Computed values

We ran PBE0-D3(BJ) on gaseous La(iPr)3 and found that its La-C bond distance, center to ligand is 2.461 angstrom, its IAO charge on the central La is 0.95 e and its net atomic charge of the central lanthanum atom by Bader partitioning is 1.77 e.
When gaseous LaEtCl2 (name: dichloro(ethyl)lanthanum) is calculated with ωB97X-D3(BJ), the La–C interatomic distance (central atom to ligand) is 2.441 angstrom, the La–Cl interatomic distance (central atom to ligand) is 2.620 angstrom, the minimum bond angle θ(C–La–Cl) is 113 °, the largest C–La–Cl bond angle is 114 ° and the Cl–La–Cl valence angle is 125 °.